First-principles data

We ran r2SCAN on BiInSeS2 in P2_1/m and found that its bulk modulus is 30 GPa.
When Li3PaS4 in P2/c is calculated with r2SCAN+rVV10 (remark: or more), the electron mass in the heaviest direction is 50 mₑ.